First-principles data

With HSE06 on r²SCAN geometries, we obtain for an In atom (neighbours O at 2.13, 2.18, 2.20 and 2.33 Å; nearest metal Zn at 3.07 Å; 2.33 Å from the defect) with the most spin in its sphere at an O vacancy with one H 2.5 Å away (charge 0; as H on metal; the missing O was bonded to 2 In and 2 Zn; the metals nearest to the vacant site are In at 2.3 Å, Zn at 2.4 Å, Zn at 2.4 Å, In at 2.8 Å and Zn at 2.9 Å) in amorphous InGaZnO4 (remark: not checked against measurements; a learned potential made the glass; it may ionize in a larger cell; this method's Ga and In couplings were 30 to 70% too small in two measured radicals; the isotropic part lacks core polarization; this form is never the stable one in HSE06) an isotropic hyperfine constant A_iso of ¹¹⁵In of 5976 MHz, a ¹¹⁵In A-tensor principal value (smallest by absolute value) of 5938 MHz, an intermediate-magnitude principal value of the ¹¹⁵In hyperfine tensor of 5945 MHz and a principal ¹¹⁵In hyperfine coupling constant of greatest magnitude of 6044 MHz.